Computed values

## tetragonal AgCuAl2S4 (I-42m)
PET-OMAD-S (machine-learned potential) results
bulk modulus K: 80 GPa

## tetragonal Ti4WRu (P4/mmm)
GGA-PBEsol results
bulk modulus K: 166 GPa